Compound & Space group & Case & experimental value & Method & Electron affinity (EA) [eV] \\
\hline
rhombohedral GaAl$_4$P$_5$ (gallium aluminum phosphide) & R3m, no. 160 & (11-20) surface, 3.9 Å thick film & - & DFT-PBEsol & 3.86 \\
wurtzite gallium arsenide (11-20) surface & P6$_3$mc, no. 186 & 8.0 Å thick film & GaAs (F-43m): electron affinity 4.05 eV & DFT-PBEsol & 3.84 \\